DFT results

TiP-type ZrAs, sheared by +5.4% between the [11-20] and [0001] axes
functional: MACE-MPA-0 (machine-learned potential)
total energy per atom referenced to zero strain: 21.71 meV atom⁻¹
shear stress component: 6.276 GPa

bixbyite In2O3, +2.4% biaxial strain in (001), no Poisson relaxation
functional: DFT (PBEsol)
remark: doubtful: two programs disagree under PBEsol
total energy per atom referenced to zero strain: 15.94 meV atom⁻¹